Simulation summary

We ran r2SCAN meta-GGA on CsAcTa$_{2}$O$_{7}$ in P4/mmm, #123 and found that its formation energy is -3.23 eV/atom.
When SrSbAsO$_{6}$ in P312, #149 is calculated with r2SCAN meta-GGA, the distance to the next valence band is 0.04 eV.
When ZrTl in P4/mmm is calculated with r2SCAN meta-GGA, the interband ε2 (0.5 eV) is 22, the interband ε2 (0.75 eV) is 21, the interband ε2 (1 eV) is 13, the interband ε2 (1.25 eV) is 15, the interband ε2 (1.5 eV) is 18 and the interband ε2 (2 eV) is 18.
When SrCaNi$_{8}$Sn$_{4}$ in I422, #97 is calculated with r2SCAN meta-GGA, the plasma frequency is 3.28 eV, the rms Fermi velocity is 3.34 ×10⁵ m/s, the resistivity times mean free path is 16.2 ×10⁻¹⁶ Ω m², the lowest plasma frequency is 3.01 eV, the highest plasma frequency is 3.75 eV and the resistivity times mean free path along best axis is 11.6 ×10⁻¹⁶ Ω m².
When Ni$_{6}$Pd$_{5}$Pt in Immm, #71 is calculated with r2SCAN meta-GGA, the plasma frequency is 6.02 eV, the rms Fermi velocity is 3.84 ×10⁵ m/s, the resistivity times mean free path is 6.85 ×10⁻¹⁶ Ω m², the lowest plasma frequency is 5.86 eV, the highest plasma frequency is 6.13 eV and the resistivity times mean free path along best axis is 6.66 ×10⁻¹⁶ Ω m².
We ran r2SCAN meta-GGA on BaMg5Si2 in Immm and found that its volume is 23.9 Å³/atom.
We ran r2SCAN meta-GGA on Cr$_{2}$NiB$_{2}$ in P4/mbm, #127 and found that its quadrupole coupling size (Ni) is 8.52 MHz, its highest NQR line (Ni) is 4.26 MHz, its field gradient Vzz (B) is 0.22 ×10²¹ V/m², its field gradient's asymmetry (B) is 0.24, its quadrupole coupling size (B) is 0.216 MHz and its highest NQR line (B) is 0.109 MHz.
We ran r2SCAN meta-GGA on Sr$_{3}$Sc$_{2}$TeO$_{9}$ in P$\bar{3}$m1, #164 and found that its electrons per atom (filled shells, Sc 3d) is 1.3, its band centre from the valence band top (filled shells, Sc 3d) is -2.53 eV, its electrons per atom (filled shells, Te 5s) is 0.6, its band centre from the valence band top (filled shells, Te 5s) is -9.55 eV, its electrons per atom (filled shells, Te 5p) is 1.2 and its band centre from the valence band top (filled shells, Te 5p) is -5.76 eV.